Calculated properties

YAl₂Ge₂ [P3̄m1] by r²SCAN (remark: metallic, and in good metals electrons carry most of the heat) -> electronic thermal conductivity by Wiedemann Franz at 300 K 40 W/(m K), bulk over shear modulus 1.96, longitudinal sound speed 5.36 km/s, transverse sound speed 2.95 km/s, mean sound speed 3.29 km/s, Debye temperature 357 K, minimum lattice thermal conductivity 0.83 W/(m K)
Sr₃Si₅ [Fdd2] by r²SCAN -> sunlight absorbed by an opaque piece 57 %, daylight through a 10 nm film 34 %, width of hyperbolic range 0.00 eV, mean interband ε2 from 800 to 2500 nm 21
Na₅BiSe₄ [Immm] by r2SCAN+rVV10 -> mean electron mass 0.33 electron masses
Y₃Ag₂Zn₄ [C2/m] by r²SCAN -> mean Bader charge (Y) 1.67 e, mean Bader charge (Ag) -1.14 e, mean Bader charge (Zn) -0.68 e
K₂TeF₆ [P4₂/mnm] by r²SCAN -> r2SCAN gap without the coupling 4.61 eV
ZrTi₅Ga₃ [P6₃/mcm] by r²SCAN -> field gradient Vzz (Zr) 7.68 ×10²¹ V/m², field gradient's asymmetry (Zr) 0.00, quadrupole coupling size (Zr) 32.7 MHz, highest NQR line (Zr) 9.80 MHz, field gradient Vzz (Ga) -3.05 ×10²¹ V/m², field gradient's asymmetry (Ga) 0.92
V₄Mo [R3̄m] by r²SCAN -> electrons per atom (filled shells, V 3d) 3.9, band centre from the Fermi level (filled shells, V 3d) -1.45 eV, electrons per atom (filled shells, Mo 4d) 5.5, band centre from the Fermi level (filled shells, Mo 4d) -2.19 eV
NiAs-type BaO [P63/mmc] by r²SCAN -> gap slope with pressure 10.4 meV/GPa, calculated gap slope with log volume -0.77 eV, calculated least direct gap slope with log volume 0.18 eV, hydrostatic bulk modulus 74.4 GPa [measured: BaO (6-coordinated, Fm-3m): bulk modulus 66.2 GPa]
C₂H₅CdN₃O₅S [P1̄] by r2SCAN+rVV10 shifted to the HSE06 gap -> onset of direct absorption at 1 per μm 6.45 eV, calculated onset above band gap 0.05 eV, onset of direct absorption at 10 per μm 7.31 eV, direct absorption at 589 nm 0.00 per μm, efficiency of an ideal solar cell 0.5 μm thick by direct absorption 0.0 %
Mo2Ni5Pt2 [C2/m] by r²SCAN -> permittivity at 633 nm (ε1) -4.5, permittivity at 633 nm (ε2) 47
InTi3N2 [P63/mmc] by r²SCAN -> plasma frequency 2.82 eV, rms Fermi velocity 2.64 ×10⁵ m/s, resistivity times mean free path 17.3 ×10⁻¹⁶ Ω m², lowest plasma frequency 2.61 eV, highest plasma frequency 2.91 eV, resistivity times mean free path along best axis 15.7 ×10⁻¹⁶ Ω m²
Ba₃Zn₂Si₄ [C2/m] by r²SCAN -> interband ε2 (0.5 eV) 13, interband ε2 (0.75 eV) 17, interband ε2 (1 eV) 14, interband ε2 (1.25 eV) 11, interband ε2 (1.5 eV) 11, interband ε2 (2 eV) 12
CsErZnSe₃ [Cmcm] by r2SCAN+rVV10 -> field gradient Vzz (Cs) 6.06 ×10²¹ V/m², field gradient's asymmetry (Cs) 0.41, quadrupole coupling size (Cs) 0.503 MHz, highest NQR line (Cs) 0.106 MHz, field gradient Vzz (Zn) -3.68 ×10²¹ V/m², field gradient's asymmetry (Zn) 0.20
KEuPdO₃ [C2/m] by r²SCAN -> field gradient Vzz (K) -1.17 ×10²¹ V/m², field gradient's asymmetry (K) 0.29, quadrupole coupling size (K) 1.71 MHz, highest NQR line (K) 0.867 MHz
Gd₃CuSiS₇ [P6₃] by r²SCAN -> net moment 0.58 μB per atom
Sc₂ZrIn₃ [P4/mmm] by r²SCAN -> unscreened plasma energy of free electrons 3.84 eV, least unscreened plasma energy over polarisations 2.98 eV, lowest plasmon 13.55 eV, sunlight absorbed by an opaque piece 48 %, daylight through a 10 nm film 26 %, width of hyperbolic range 0.00 eV